| formula | case | functional | remark | Ea for desorption of the gaseous product (Arrhenius, 250 °C) [eV] | 250 °C desorption rate constant of the gaseous product, as log10(k/s⁻¹) |
|---|---|---|---|---|---|
| amorphous HfO2 film surface with an areal OH density of 6.7/nm² | reaction [C4H9S]* + Y(MeCp)3 → MeCp* + [C4H9S]Y(MeCp)2 (Y(MeCp)3 = tris(methylcyclopentadienyl)yttrium) at a full inhibitor layer of butanethiol (bound by BuSH + OH* → C4H9S* + H2O; 3.3 per nm²), 1.19 nm² supercell, gas pressure 10 Pa | transition-state theory on rev-vdW-DF2//r2SCAN+rVV10 | not checked against measurements; in the adsorbed product the ligand only bridges to the surface; one patch of a glass that a learned potential made; with estimated vibrations | 1.35 | 8.3 |
| amorphous Si3N4 with surface densities of 4.3 NH2 and 4.3 NH per nm² | reaction [C2H5S2]* + Ru(tmm)(CO)3 → [C2H5S2]Ru(tmm)(CO)2* + CO (Ru(tmm)(CO)3 = tricarbonyl(trimethylenemethane)ruthenium) at a full inhibitor layer of 1,2-ethanedithiol (bound by ethanedithiol + NH2* → C2H5S2* + NH3; 3.4 per nm²), 1.16 nm² supercell, gas pressure 10 Pa | transition-state theory on HSE06-D3(BJ)//r2SCAN+rVV10 | not checked against measurements; its edge-sharing tetrahedra may be unusually reactive; one patch of a glass that a learned potential made; the reference layer relaxed to a lower form; the slab has a lower form; with estimated vibrations | 0.13 | 13.0 |